Formula; Method; Hirshfeld charge on the Al in the first product [e]; F-H distance (new bond in the second product) [Å]; F-H Mayer bond order (new bond in the second product); Hirshfeld charge on the F in the second product [e]
gas-phase abstraction by F from Al(CH₃CH(CH₃)O)(CH₃)₂, giving Al(CH₃C(CH₃)O)(CH₃)₂ + HF; ωB97X-D3(BJ); 0.62; 0.93; 0.97; -0.22